SevenNet-l3i5 (machine-learned potential) predicts that HfGeO4 (hafnium germanate) (P-421m) has an energy of formation of -2.5 eV per atom. LDA predicts that AlC5Ta3Zr (R3m) (under uniaxial strain of -0.75% in the [0001] direction) has a computed band gap of 0.0 eV. PET-MAD-S 1.6 (machine-learned potential) gives HfS4Ti (P-4m2) a volume of 20 Å³ per atom. PET-OMAD-S (machine-learned potential) predicts that Zn2SnGeO6 (R3) has a lowest optical phonon at the zone centre (negative if imaginary) of 114.7 cm⁻¹.